DFT results

At the r²SCAN level, YMgAu₂Al₂ [P-3m1] shows an interband ε2 (0.5 eV) of 46, an interband ε2 (0.75 eV) of 38, an interband ε2 (1 eV) of 31, an interband ε2 (1.25 eV) of 20, an interband ε2 (1.5 eV) of 16 and an interband ε2 (2 eV) of 8.9. At the HSE06 level, FrCdP [P4/nmm] shows a calculated least direct gap of 1.04 eV, a calculated band gap with spin-orbit coupling of 0.95 eV and a calculated least direct gap with spin-orbit coupling of 0.97 eV. At the r²SCAN level, Cu₂AuZn₃ [Cmmm] shows a resistivity times mean free path along worst axis of 8.86 ×10⁻¹⁶ Ω m². At the r²SCAN + SOC level, Tl₂PaSbO₆ [Fm-3m] shows a valence spin splitting of 0.00 meV, a valence spin splitting coefficient α of 0.00 eV Å, a conduction spin splitting of 0.00 meV and a conduction spin splitting coefficient α of 0.00 eV Å. According to r²SCAN, BaSr2Ga2Sn2 [Immm] has a nearest neighbours (Ga–Ga) of 2.46 Å, a nearest neighbours (Ga–Sn) of 2.74 Å, a nearest neighbours (Sr–Ga) of 3.46 Å and a nearest neighbours (Ba–Ga) of 3.61 Å. According to r²SCAN+rVV10, C₁₁H₁₁Cl₄N₃OPd [P-1] has a volume of 11.2 Å³/atom. According to r²SCAN+rVV10, C4H8Br2CdN8 [P21/c] has a hole mass (along a) of 0.45 m_e and a hole mass (along b) of 43 m_e. According to HSE06, Sr₃CuFe₂O₉ [P-3m1] has a sizes of the largest moments within atomic spheres (Fe) of 3.34 μB, a sizes of the largest moments within atomic spheres (Cu) of 0.82 μB and a sizes of the largest moments within atomic spheres (O) of 0.12 μB. According to r²SCAN, MgPd₆Al [P4/mmm] has an interband ε2 (0.5 eV) of 75, an interband ε2 (0.75 eV) of 51, an interband ε2 (1 eV) of 27, an interband ε2 (1.25 eV) of 19, an interband ε2 (1.5 eV) of 21 and an interband ε2 (2 eV) of 22. According to r²SCAN, AgAu₄ZnAl₂ [R-3m] has a colour CIELAB (L*) of 87, a colour CIELAB (a*) of 1, a colour CIELAB (b*) of -2 and a colour CIELAB (C*) of 2. According to r²SCAN+rVV10, Sr₈Bi₂Sb₃ [Cmmm] has a mean Bader basin volume (Sr) of 24.1 Å³, a mean Bader basin volume (Bi) of 73.8 Å³ and a mean Bader basin volume (Sb) of 57.8 Å³. According to HSE06, Bi₄SeS₂ [R-3m] has a calculated band gap of 0.00 eV. According to r²SCAN, ordered Ba₀.₅Sr₀.₅Al₂ [F-43m] has a plasma frequency of 4.83 eV, a rms Fermi velocity of 6.84 ×10⁵ m/s and a resistivity times mean free path of 14.9 ×10⁻¹⁶ Ω m². According to r²SCAN, NdCo2P2 [I4/mmm] has a plasma frequency of 4.37 eV, a rms Fermi velocity of 5.42 ×10⁵ m/s, a resistivity times mean free path of 14.5 ×10⁻¹⁶ Ω m², a lowest plasma frequency of 3.98 eV, a highest plasma frequency of 5.05 eV and a resistivity times mean free path along best axis of 11.2 ×10⁻¹⁶ Ω m². At the r²SCAN level, K₄AtO₆ [R-3c] shows a magnetisation of 0.057 T and a spin polarisation at Fermi level of -100 %. At the r²SCAN level, U₂In₃Sn₃ [Pmmm] shows a net moment of 0.00 μB/atom. At the r²SCAN level, La₂Rh₃Ga [R-3m] shows an energy of formation of -0.86 eV/atom. According to r²SCAN+U, Sc₃MoO₇ [C222₁] has an electron mass (along c) of 0.91 m_e, an electron mass (along b) of 1.5 m_e and an electron mass (along a) of 1.8 m_e. At the r²SCAN level, Mg₂HfSnO₆ [R3] shows an electron density of states mass of 0.43 m_e, an effective density of conduction states at 300 K of 7.2e+18 per cm³, a distance to the next conduction band of 1.90 eV, a hole mass of 4.6 m_e, a hole density of states mass of 16 m_e and an effective density of valence states at 300 K of 1.7e+21 per cm³. According to r²SCAN, CoPa2ZrS5 [Cmc21] has an electrons per atom (filled shells, Co 3d) of 7.9, a band centre from the Fermi level (filled shells, Co 3d) of -1.93 eV, an electrons per atom (filled shells, Pa 6d) of 2.6, an electrons per atom (filled shells, Pa 5f) of 1.9, a band centre from the Fermi level (filled shells, Pa 5f) of -1.58 eV and an electrons per atom (filled shells, Zr 4d) of 3.0. According to r²SCAN, SrCuGa [P2₁3] has a states at the Fermi level per eV per atom of its element (Sr 4d) of 0.27, a states at the Fermi level per eV per atom of its element (Cu 3d) of 0.046, a states at the Fermi level per eV per atom of its element (Ga 4s) of 0.020 and a states at the Fermi level per eV per atom of its element (Ga 4p) of 0.32. According to r²SCAN, ScMo [Imma] has a reflectance (450 nm) of 56 %, a reflectance (550 nm) of 52 %, a reflectance (633 nm) of 52 % and a reflectance (650 nm) of 52 %. According to r²SCAN, Sr₂ZnPtO₆ [P2₁/c] has a magnetisation of 0.19 T and a spin polarisation at Fermi level of -99 %. According to r²SCAN+U+rVV10, Ni(NO₃)₂·6H₂O [P-1] has a net moment of 0.00 μB/atom. At the r²SCAN shifted to the HSE06 gap + SOC level, LiYb₂Cl₅ [C2/c] shows a refractive index at long wavelengths of 1.84, an electronic permittivity of 3.39, a refractive index at 589 nm of 1.89, a birefringence at long wavelengths of 0.022, a birefringence at 589 nm of 0.026 and a Abbe number of 23. According to r²SCAN, FeAgAl2 [P4/mmm] has an interband ε2 (0.5 eV) of 30, an interband ε2 (0.75 eV) of 14, an interband ε2 (1 eV) of 14, an interband ε2 (1.25 eV) of 18, an interband ε2 (1.5 eV) of 26 and an interband ε2 (2 eV) of 14. At the r²SCAN level, CuAl [C2/m] shows a bulk modulus of 131 GPa. At the r²SCAN level, CaLa₂Pt₂ [P4/mbm] shows a mean Bader charge (La) of 1.36 e and a mean Bader charge (Pt) of -1.84 e. At the r²SCAN + SOC level, KHC₄O₄Cl₂ [P1] shows a valence spin splitting of 0.00 meV and a conduction spin splitting of 0.00 meV. According to r²SCAN, ScZr3C2S2 [P3m1] has an electrons per atom (filled shells, Sc 3d) of 1.8, a band centre from the Fermi level (filled shells, Sc 3d) of -2.91 eV, an electrons per atom (filled shells, Zr 4d) of 2.9, a band centre from the Fermi level (filled shells, Zr 4d) of -3.51 eV, an electrons per atom (filled shells, C 2p) of 3.4 and a band centre from the Fermi level (filled shells, C 2p) of -3.06 eV. At the r²SCAN+rVV10 level, C₁₀H₁₁BrO₂ [P2₁] shows an energy of formation of -0.16 eV/atom. At the r²SCAN level, FeNi₂Al₃ [P4/mmm] shows a permittivity at 633 nm (ε1) of -2.9 and a permittivity at 633 nm (ε2) of 15.